First-principles data

V₅C₂(111̄) in #2 by DFT (r2SCAN) => work function φ 3.84 eV
Y2Rh3Ga9 in Cmcm by DFT (r2SCAN) => volume 16.5 Å³/atom
Hf₂ZrGeO₈ in #121 by DFT (r2SCAN) => maximum longitudinal piezoelectric stress coefficient 2.50 C m⁻², highest longitudinal piezoelectric g constant 181.0 mV m/N, hydrostatic charge constant (dh) 0.0 pC/N, max. k_t² 10.0 %, highest piezoelectric coupling k² for thickness-shear vibration 78.2 %, maximum e31,f 8.42 C m⁻²
Ca₄IrO₆ in #167 by DFT (r2SCAN) => formation energy from the elements -2.61 eV atom⁻¹
CuSb(112̄1) in #194 by DFT (r2SCAN) => surface energy σ 0.62 J/m^2
CuMgInTe₃(010) in #8 by DFT (r2SCAN) => surface energy σ 0.35 J/m^2
HgCd₄Te₅ in #160, temperature: 300 by Boltzmann equation in PBEsol => PBEsol-BTE ⟨κ_lat⟩ at 300 K 2.45 W m⁻¹ K⁻¹, lowest directional κL at 300 K from the PBEsol phonon Boltzmann transport equation 1.94 W m⁻¹ K⁻¹, PBEsol-BTE phonon thermal conductivity anisotropy factor (maximum/minimum) at T = 300 K 1.40, phonon ⟨Γ/ω⟩ at 300 K (PBEsol, BTE) 3.15 %, relative contribution of phonon coherences to the lattice thermal conductivity at 300 K (BTE, PBEsol) 3.82 %
CdCN₂ (cadmium cyanamide) in #166 by DFT (r2SCAN) => formation energy from the elements -0.02 eV atom⁻¹
KBaCoF₆ in #216 by r2SCAN+U => max. k_t² 0.0 %, piezoelectric charge coefficient d33 along the direction of its maximum 0.7 pC/N, maximum longitudinal piezoelectric stress coefficient 0.03 C m⁻², maximum e31,f 0.03 C m⁻², highest longitudinal piezoelectric g constant 10.4 mV m/N, (e31,f²/ε)_max 0.0 GPa
Tb4Se5 in I4/m, (001) surface by DFT (r2SCAN) => surface energy σ 0.50 J/m^2
CdGeO3 ilmenite in R-3 by DFT (r2SCAN) => magnetization M 0.00 Bohr magnetons per atom
Mg2MnWO6 in R3 by r2SCAN+U with the gap of HSE06, with independent particles => Im(ñ) of the film at 248 nm 0.38, real part of the film's complex refractive index at 248 nm 2.41
Fe₅AlSi₄ in #123 by DFT (r2SCAN) => magnetization M 0.00 Bohr magnetons per atom
LaNb₂Ge₂ in #139 by DFT (r2SCAN) => bulk modulus 118 GPa
NaZn(SO4)F in C2/c by perturbation theory (r2SCAN) => optical dielectric constant (AMSET input) 2.5
PbZr₂O₂ in #139 by hybrid DFT (HSE06) => theoretical energy band gap 0.00 eV